Simulation summary

At the RPBE//r2SCAN+rVV10 level, the etch step (*Si)2(*SiBr)SiBr + F(g) → (*Si)2SiBrF + *SiBr• (F• breaking the Si-Si dimer bond) on Si(100)-(2×1), with one Br on each dimer atom (1.18 nm² cell) (remark: not checked against measurements) shows an initial-state adsorption energy E_ads (negative values indicate binding) of -0.87 eV and an E_rxn at the lowest-energy site found, separated reactants → product of -3.08 eV.
At the RPBE//r2SCAN+rVV10 level, the etch step (*O)SiF3 + HF(g) → *OH + SiF4(g) (HF breaking the last Si-O back bond; once the site has reacted with 2 HF) on amorphous SiO2 with 4.1 OH per nm² (at a site where one Si atom starts bonded to F at 1.56, F at 1.57, F at 1.57, O at 1.60 Å, 1.45 nm² cell) (remark: not checked against measurements; one patch of a glass that a learned potential made; one site of one small amorphous model; the surface is metastable, as it has a lower form) shows an initial-state adsorption energy E_ads (negative values indicate binding) of -0.23 eV.
At the HSE06-D3(BJ)//r2SCAN+rVV10 level, the reaction N-SiH2(NEt2)* + N2H4 → N-SiH2(NHNH2)* + HNEt2 (co-reactant's ligand exchange; following N-H* + SiH2(NEt2)2 → N-SiH2(NEt2)* + HNEt2; the grafted Si is bonded to one NH of the surface) on β-Si₃N₄(0001) functionalized with 6.0 NH₂ and 6.0 NH per square nanometer (calculated in a cell of 1.50 square nanometers) (remark: not checked against measurements) shows an initial-state adsorption energy ΔE_ads (negative if energetically favourable) of -0.43 eV, an E(separated products) − E(separated reactants) of 0.02 eV, an energy change on going from infinitely separated reactants to surface-bound products, before any desorb of -0.32 eV and a desorption energy of the gas-phase product of 0.34 eV.
At the HSE06-D3(BJ)//r2SCAN+rVV10 level, the reaction Al(CH3)3(g) → Al(CH3)2* + CH3* (dissociative adsorption; Al(CH3)2 goes to the Ge rest atom and CH3 to the Ge adatom) at an adatom and the nearest rest atom (bare Ge and bare Ge) on adatom-reconstructed clean Ge(111)-2×2 (cell cross-section 1.66 nm² parallel to the surface) (remark: not checked against measurements) shows a binding energy before reaction (negative if bound) of -1.10 eV and a reaction energy from separated reactants to product of -1.47 eV.